Simulation summary

formula, system, functional, remark, atoms-in-molecules (AIM) charge on Al in the ground state [e], "Bader charge on Al in the core-hole state, including the charge of the hole [e]"
bare α-Al2O3(0001), "surface Al atom (bonded to H and 3 O; 0.5 Å above the adsorbate-free surface's top heavy atom) beside the adsorbed product of the step SiH3* → SiH2* + H* (earlier: SiH3(NiPr2) dissociates at its bond to NiPr2), coverage 0.73 per nm²", r2SCAN on r2SCAN+rVV10 geometries, the product may have lower forms, 2.42, 2.75